Calculations on the reaction Hf(NO3)4 → Hf(NO3)3* + NO3* at a full inhibitor layer of acetic acid (bound by AcOH + OH* → C2H3O2* + H2O; 6.7 per nm²), less one molecule per cell, on a-HfO₂ with an OH site density of 6.7 sites/nm² (at a gas pressure of 10 Pa, in a 1.19 nm² simulation cell) with transition-state theory on r²SCAN+rVV10 (remark: not checked against measurements; an unconfirmed saddle; one patch of a glass that a learned potential made; with estimated vibrations) yield a log₁₀ of the Arrhenius prefactor for the surface reaction starting from the adsorbed state, in s⁻¹, at 250 °C of 13.8 and a log10 of the rate constant from the adsorbed state in s⁻¹ at 250 °C of -3.0.
With optB88-vdW//r²SCAN+rVV10, we obtain for the reaction OMe* + RuO4 → RuO4(OMe)* (bound by one of its O in the place of that OMe) on OCH₃-functionalized α-cristobalite SiO₂(101) (4.9 groups nm⁻²) (in-plane cell area 1.63 nm²) (remark: r2SCAN+rVV10 missed its lab check on barriers) an activation barrier from the adsorbed state of 1.26 eV and a TS energy relative to separated reactants of 0.73 eV.
Calculations on the reaction [C4H9S]* + Si(NCO)4 → NCO* + [C4H9S]Si(NCO)3 at a full inhibitor layer of butanethiol (bound by BuSH → C4H9S* + ½ H2; 6.1 per nm²), less one molecule per cell, on clean Cu(111) surface (in-plane cell area 1.48 nm²) with rev-vdW-DF2//r²SCAN+rVV10 (remark: not checked against measurements) yield a TS energy relative to separated reactants of 1.64 eV, an activation barrier from the adsorbed state of 2.24 eV, a final-state energy with products adsorbed, relative to reactants at infinite separation of 0.27 eV and a reaction energy between isolated reactants and isolated products of 0.95 eV.
With RPBE//r²SCAN+rVV10, we obtain for (1,3-cyclohexadiene)(p-cymene)ruthenium adsorbed on bare TiN(100) (1.16 nm² cell) (remark: not checked against measurements; crowded by its periodic images; the adsorbed molecule has a nearly broken bond) a molecular ΔE_ads (negative for binding) of 1.50 eV.
With rev-vdW-DF2//r²SCAN+rVV10, we obtain for the reaction MoO2Cl2 → MoOCl* + O* + Cl* (in which further bonds part too) on bare W-terminated WC(0001) (in-plane cell area 0.88 nm²) (remark: not checked against measurements; other bonds change too) a reaction energy with the products still adsorbed and the surface annealed, referenced to the separated reactants of -5.62 eV.
With rev-vdW-DF2//r²SCAN+rVV10, we obtain for the reaction Ru(EtCp)2 → C14H17Ru* + H* (by C-H scission; Ru(EtCp)2 = bis(ethylcyclopentadienyl)ruthenium) at a full inhibitor layer of (tert-butyl)(dimethylamino)dimethylsilane (bound by SiMe2(tBu)(NMe2) → SiC8H20N* + ½ H2; 1.9 per nm²), less one molecule per cell, on clean Ru(0001) surface (in-plane cell area 1.57 nm²) (remark: not checked against measurements; the inhibitors move aside, over an unknown barrier) a final-state energy with products adsorbed, relative to reactants at infinite separation of -1.75 eV.
With optB88-vdW//r²SCAN+rVV10, we obtain for the reaction [C6H5FN]* + MoCl5 → Cl* + [C6H5FN]MoCl4 at a full inhibitor layer of FC6H4NH2 (bound by FC6H4NH2 + OH* → C6H5NF* + H2O; 3.6 per nm²) on a-Al₂O₃ with an OH site density of 7.2 sites/nm² (in-plane cell area 1.11 nm²) (remark: not checked against measurements; from a constrained structure, not a true saddle; one patch of a glass that a learned potential made; the adsorbed precursor is ionized, so this holds only at about one per cell; the constraint may raise the top; the slab has a lower form) an activation barrier from the adsorbed state of 1.52 eV.
With transition-state theory on r²SCAN+rVV10, we obtain for the reaction [C6H17N2Si]* + Mo(MeCp)(CO)2(NO) → [C6H17N2Si]Mo(MeCp)(CO)(NO)* + CO (Mo(MeCp)(CO)2(NO) = dicarbonyl(methylcyclopentadienyl)(nitrosyl)molybdenum) at a full inhibitor layer of bis(dimethylamino)dimethylsilane (bound by SiMe2(NMe2)2 → SiC6H17N2* + ½ H2; 2.0 per nm²) on clean Mo(110) surface (at a gas pressure of 10 Pa, in a 1.54 nm² simulation cell) (remark: not checked against measurements; an unconfirmed saddle; with estimated vibrations) a log10 of the rate constant from the adsorbed state in s⁻¹ at 250 °C of -11.6.
Calculations on the reaction MoOCl(μ-O)* + H2 → MoHCl(OH)(μ-O)* on Si(100)-(2×1), with one H on each dimer atom, carrying the product of Si-H* + MoO2Cl2 → Si-MoO2Cl* + HCl (with one of its O inserted into a bond of the surface) (in-plane cell area 1.18 nm²) with r²SCAN+rVV10 (remark: the path runs on past a lower product; the path was followed in a higher electronic state; the precursor's own reaction is doubtful) yield a product-state length of the newly formed H–O bond of 0.97 Å and a product-state length of the newly formed Mo–H bond of 1.71 Å.
Calculations on the reaction O-H* + Ru(PhEt)(Et-chd) → O-Ru(Et-chd)(PhEt·H)* (Ru(PhEt)(Et-chd) = (1-ethyl-1,4-cyclohexadiene)(ethylbenzene)ruthenium) on a-Si₂N₂O with mixed termination (1.7 NH₂ + 3.4 OH + 3.4 NH per nm²) (in-plane cell area 1.18 nm²) with rev-vdW-DF2//r²SCAN+rVV10 (remark: not checked against measurements; its edge-sharing tetrahedra may be unusually reactive; one patch of a glass that a learned potential made; the slab has a lower form) yield a reaction energy with the products still adsorbed and the surface annealed, referenced to the separated reactants of 0.21 eV.
With transition-state theory on optB88-vdW//r²SCAN+rVV10, we obtain for TaCl5 adsorbed on a full inhibitor layer of aniline (bound by aniline → C6H6N* + ½ H2; 2.7 per nm²), less one molecule per cell, on clean W(110) surface (at a gas pressure of 10 Pa, in a 1.48 nm² simulation cell) (remark: not checked against measurements; with estimated vibrations) a log10(equilibrium coverage) of the molecularly adsorbed species at 400 °C, as a fraction of sites and with reactions neglected of 0.0.
With transition-state theory on ωB97M-V//r²SCAN+rVV10, we obtain for B2H6 adsorbed on Si0.5Ge0.5(100)-(2×1), with one H on each dimer atom (1.22 nm² cell) (remark: not checked against measurements; one random arrangement of the alloy) a log10[k_des,mol (s⁻¹)] at 150 °C of 12.3, a log10[k_des,mol (s⁻¹)] at 250 °C of 12.7, a log10[k_des,mol (s⁻¹)] at 350 °C of 13.0 and a log10[k_des,mol (s⁻¹)] at 450 °C of 13.1.
With r²SCAN+rVV10, we obtain for the reaction [C4H7O]* + Hf(NMe2)4 → NMe2* + [C4H7O]Hf(NMe2)3* (Hf(NMe2)4 = tetrakis(dimethylamido)hafnium) at a full inhibitor layer of butanal (bound by butanal → C4H7O* + ½ H2; 6.1 per nm²) on clean Co(0001) surface (in-plane cell area 1.47 nm²) (remark: not checked against measurements; from a constrained structure, not a true saddle) a TS energy relative to separated reactants of 6.20 eV and an activation barrier from the adsorbed state of 6.78 eV.
With HSE06-D3(BJ)//r²SCAN+rVV10, we obtain for the reaction O-H* + Ru(tmm)(CO)3 → O-Ru(CO)3(tmm·H)* (Ru(tmm)(CO)3 = tricarbonyl(trimethylenemethane)ruthenium) at a full inhibitor layer of butanethiol (bound by BuSH + OH* → C4H9S* + H2O; 4.1 per nm²), less one molecule per cell, on amorphous MoO₃ with 4.1 × 10¹⁴ OH/cm² (model of Mo native oxide) (in-plane cell area 1.46 nm²) (remark: not checked against measurements; from a constrained structure, not a true saddle; one patch of a glass that a learned potential made) a TS energy relative to separated reactants of 1.38 eV, an activation barrier from the adsorbed state of 2.09 eV and a change in transition-state energy due to the inhibitor (inhibited − uninhibited, most favorable site on each) of 1.40 eV.
Calculations on the reaction [C5H7O2]* + Mo(C6H6)2 → [C5H7O2]Mo(C6H6)* + C6H6 at a full inhibitor layer of acetylacetone (enol) (bound by Hacac + NH2* → C5H7O2* + NH3; 3.4 per nm²), less one molecule per cell, on a-Si₃N₄ with 4.3 NH₂/nm² and 4.3 NH/nm² (at a gas pressure of 10 Pa, in a 1.16 nm² simulation cell) with transition-state theory on HSE06-D3(BJ)//r²SCAN+rVV10 (remark: not checked against measurements; from a constrained structure, not a true saddle; its edge-sharing tetrahedra may be unusually reactive; one patch of a glass that a learned potential made; the slab has a lower form; with estimated vibrations) yield an Arrhenius Ea of the reaction from the adsorbed state at 250 °C of 1.63 eV and a log10 of the rate constant from the adsorbed state in s⁻¹ at 250 °C of -3.5.
With r²SCAN+rVV10, we obtain for the reaction [C4H9O3P]H* + Ru(EtCp)2 → [C4H9O3P]Ru(EtCp)* + EtCpH (Ru(EtCp)2 = bis(ethylcyclopentadienyl)ruthenium) at a full inhibitor layer of butylphosphonic acid (bound by BuPO3H2 + OH* → PC4H10O3* + H2O; 3.8 per nm²), less one molecule per cell, on native-oxide model for ruthenium consisting of a disordered RuO₂ layer on Ru(0001) with 3.8 OH per square nanometre (in-plane cell area 1.57 nm²) (remark: not checked against measurements; from a constrained structure, not a true saddle; one patch of a glass that a learned potential made; the reference layer relaxed to a lower form) an activation barrier from the adsorbed state of 2.30 eV.